First-principles data

CdCl2-type CoCl2; spin-polarised G₀W₀@HSE06; HSE06+G0W0 offset of the lowest empty d level above the conduction band minimum: 0.00 eV
post-perovskite NaCoF3; spin-polarised G₀W₀@HSE06; HSE06+G0W0 offset of the lowest empty d level above the conduction band minimum: 0.49 eV
AgCoF3 (R-3), start: HSE06; spin-polarised G₀W₀@HSE06; HSE06+G0W0 offset of the lowest empty d level above the conduction band minimum: 2.70 eV
Li4CoTeO6 (C2); spin-polarised G₀W₀@HSE06; HSE06+G0W0 offset of the lowest empty d level above the conduction band minimum: 0.77 eV
CrBO3 (R-3c); spin-polarised G₀W₀@HSE06; HSE06+G0W0 offset of the lowest empty d level above the conduction band minimum: 0.00 eV
Ag3Co2F7 (P1), start: HSE06; spin-polarised G₀W₀@HSE06; HSE06+G0W0 offset of the lowest empty d level above the conduction band minimum: 3.03 eV
FeCrO4 (I-4), start: HSE06; spin-polarised G₀W₀@HSE06; HSE06+G0W0 offset of the lowest empty d level above the conduction band minimum: 0.00 eV
CuCr2O4 (I4_1/amd), start: HSE06; spin-polarised G₀W₀@HSE06; HSE06+G0W0 offset of the lowest empty d level above the conduction band minimum: 0.00 eV
CsVO2 (I-42d), start: HSE06; spin-polarised G₀W₀@HSE06; HSE06+G0W0 offset of the lowest empty d level above the conduction band minimum: 0.00 eV
FeTaO4 (I4_1md); spin-polarised G₀W₀@HSE06; HSE06+G0W0 offset of the lowest empty d level above the conduction band minimum: 0.00 eV
MnGeO3 ilmenite, start: HSE06; spin-polarised G₀W₀@HSE06; HSE06+G0W0 offset of the lowest empty d level above the conduction band minimum: 2.50 eV
delafossite AgCrO2 (R-3m), start: HSE06; spin-polarised G₀W₀@HSE06; HSE06+G0W0 offset of the lowest empty d level above the conduction band minimum: 0.24 eV
rhombohedral La2NiMnO6 (R-3), start: HSE06; spin-polarised G₀W₀@HSE06; HSE06+G0W0 offset of the lowest empty d level above the conduction band minimum: 0.00 eV
Cr2O3 (R-3c); spin-polarised G₀W₀@HSE06; HSE06+G0W0 offset of the lowest empty d level above the conduction band minimum: 0.00 eV
Fe2CrO4 (Imma), start: HSE06; spin-polarised G₀W₀@HSE06; HSE06+G0W0 offset of the lowest empty d level above the conduction band minimum: 0.00 eV
ZnCrF6 (R-3), start: HSE06; spin-polarised G₀W₀@HSE06; HSE06+G0W0 offset of the lowest empty d level above the conduction band minimum: 0.00 eV
La2Mn2O2S3 (I-4m2), start: HSE06; spin-polarised G₀W₀@HSE06; HSE06+G0W0 offset of the lowest empty d level above the conduction band minimum: 0.25 eV